First-principles data

We ran rev-vdW-DF2 on SiH₂I₂ on NiSi₂(111) with Si termination and an Ni precoverage of 15.6 per nm² (lateral cell area: 1.15 nm²) (remark: an adsorbed state may be short-lived; it may split as it lands) and found that its shortest I-Ni distance (adsorbate I, surface Ni) is 2.59 Å, its shortest Si-Ni distance (adsorbate Si, surface Ni) is 2.26 Å, its minimum Si(ads)-Si(surf) bond distance is 2.73 Å, its shortest H-Ni distance (adsorbate H, surface Ni) is 1.54 Å, its largest I-Si bond length inside the adsorbate is 2.71 Å and its largest Si-H bond length inside the adsorbate is 1.77 Å.